DFT results

Within HSE06, NaAg$_{2}$TlCl$_{6}$ (space group No. 146) is found to have a calculated band gap of 2.33 eV.

Within SCAN, Au$_{2}$Sn (space group No. 140) (remark: doubtful) is found to have a density of states within about 0.2 eV of the Fermi level of 0.309 states/eV per atom.

Within r²SCAN, MgZnSi (space group F-43m) is found to have a density of states within about 0.2 eV of the Fermi level of 0.137 states/eV per atom, a Drude plasma energy (mean over directions) of 3.236 eV and a resistivity times mean free path, ρλ (mean over directions) of 35.26 10⁻¹⁶ Ω m².

Within LDA, ordered Sc$_{0.5}$In$_{0.5}$N (space group No. 156) is found to have a mean electron mass of 0.22 electron masses.